{"formula": "In₃BN₂SbP", "sg": "Cm, no. 8", "xc": "HSE06 hybrid DFT", "computed band gap [eV]": 0.00}
{"formula": "TiAs₂O₆ClF", "sg": "P3, no. 143", "xc": "evGW0@PBEsol", "computed band gap [eV]": 6.64}